PBEsol ΔSCF on r2SCAN+rVV10 geometries gives a surface O atom (bonded to Si, and to Zn of the adsorbate; 0.4 Å below the adsorbate-free surface's top heavy atom) beside the adsorbed product of the step O-ZnCl* + Sb(SiMe3)3 → O-Zn(Sb(SiMe3)2)* + SiMe3Cl (earlier: ZnCl2 binds at O-H and loses Cl as HCl) on SiO2(101) (α-cristobalite, single SiOH: 4.9 nm⁻²) (surface coverage 0.61 nm⁻²) (remark: its lab check passed, but had no case like this; the product may have lower forms; less sure, as electrons probably drifted into a level that the hole pulls down) a binding energy Eb of the oxygen 1s level with respect to the vacuum level of the surface without adsorbates (calibrated to one measured line) of 536.31 eV and a XPS chemical shift of O 1s from the substrate component of -1.63 eV. HSE06 ΔSCF on r2SCAN+rVV10 geometries gives an O atom (in C4H10AlO4; bonded to O and Al) of the adsorbed product of the step O-AlMe(OiPr)* + O3 → O-Al(OiPr)(OOOMe)* (earlier: AlMe2(OiPr) monomer binds at O-H and loses Me as CH4) on hydroxylated α-Al2O3(0001), with 15.3 bridging OH per nm² (coverage 0.73 per nm²) (remark: its lab check passed, but had no case like this; the product may have lower forms) a binding energy Eb of the oxygen 1s level with respect to the vacuum level of the surface without adsorbates (calibrated to one measured line) of 536.34 eV and a XPS chemical shift of O 1s from the substrate component of 2.19 eV. HSE06 ΔSCF on r2SCAN+rVV10 geometries gives a surface O atom (bonded to 2 Hf; accepting an H bond from O; 0.9 Å below the adsorbate-free surface's top heavy atom) beside the adsorbed product of the step O-H* + O-HfCl3* → (O)2HfCl2* + HCl (earlier: HfCl4 binds at O-H and loses Cl as HCl) on hydroxylated monoclinic HfO2(001), with 7.6 bridging OH per nm² (coverage 0.95 per nm²) (remark: its lab check passed, but had no case like this; the product may have lower forms) a binding energy Eb of the oxygen 1s level with respect to the vacuum level of the surface without adsorbates (calibrated to one measured line) of 534.57 eV and a XPS chemical shift of O 1s from the substrate component of -0.74 eV. r2SCAN ΔSCF on r2SCAN+rVV10 geometries predicts that a surface O atom (bonded to 4 La; 0.7 Å below the adsorbate-free surface's top heavy atom) beside intact adsorbed acetylacetone (enol) on pristine hexagonal La2O3(0001) (surface coverage 0.83 nm⁻²) (remark: its lab check passed, but had no case like this; at best metastable, as a reacted form is lower; a little less sure, as it converged slowly) has a binding energy Eb of the oxygen 1s level with respect to the vacuum level of the surface without adsorbates (calibrated to one measured line) of 533.03 eV.